CrIrCo2 [Cmcm], (001) surface, 8.0 Å film
functional: DFT-PBEsol
remark: doubtful
net magnetic moment: 0.3 μB per atom